{"formula": "Mg at the fcc Cu Σ13 (510)[001] symmetric tilt boundary", "case": "A = 0.98 nm² per solute", "xc": "RPBE", "remark": "only its sign in r2SCAN was checked against measurements", "Rice-Wang change in the work of separation per solute atom (negative if embrittling) (solute left where the cleavage finds it) [eV]": 0.37}
{"formula": "Ag at the symmetric [1-210] tilt grain boundary with (10-11) boundary plane in hcp Ru", "case": "A = 0.66 nm² per solute", "xc": "r2SCAN meta-GGA", "remark": "only its sign was checked against measurements", "Rice-Wang change in the work of separation per solute atom (negative if embrittling) (solute at its most stable site on either fracture surface) [eV]": -1.83, "change in the work of separation per area (solute at its most stable site on either fracture surface) [J/m²]": -0.45}
{"formula": "S at the bcc Mo Σ13 (510)[001] symmetric tilt boundary", "case": "A = 0.76 nm² per solute", "xc": "r2SCAN meta-GGA", "remark": "only its sign was checked against measurements", "Rice-Wang change in the work of separation per solute atom (negative if embrittling) (solute at its most stable site on either fracture surface) [eV]": -2.14, "change in the work of separation per area (solute at its most stable site on either fracture surface) [J/m²]": -0.45}